Formula, Symmetry, Case, Functional, Remark, Result
hafnium(IV) oxide (HfO2), Pmn2_1, -, PBEsol, doubtful, hole effective mass (harmonic mean over directions) 3.301 m_0
Ru2Nb5Ta5, P2/c, 2/2 superlattice, PBEsol, -, volume 16.8 Å3/atom
Sc2GeS, R-3m, -, r2SCAN, -, density of electronic states g(E) within roughly 0.4 eV on either side of the Fermi level 0.306 states/eV per atom
MoReB2, I-4m2, 1/1 superlattice, rSCAN, -, density of electronic states g(E) within roughly 0.4 eV on either side of the Fermi level 0.427 states/eV per atom